## single Re atom on freestanding 1H-MoS₂ monolayer with two adjacent S column vacancies (four S atoms missing)
r2SCAN+rVV10 results
remark: not checked against measurements; leaving the opening costs more
activation energy for penetration of the sheet from its lowest-energy site: 1.95 eV

## amorphous InGaZnO4, O atom (neighbours Ga at 1.83 Å (which has 4 O), Zn at 1.95 Å (4 O), In at 2.06 Å (5 O); 2.53 Å from the defect) at an O vacancy (charge 0; the missing O was bonded to 1 In and 2 Zn; nearest metals Zn at 1.9 Å, In at 1.9 Å, Zn at 2.3 Å, Ga at 2.8 Å and Ga at 3.0 Å)
r2SCAN results
remark: not checked against measurements; a learned potential made the glass; with the core hole its sign may differ
initial-state O 1s core-level binding energy shift relative to the O average in the defect-free film: 0.24 eV
O 1s BE shift (initial state only, same atom, defective minus pristine): 0.28 eV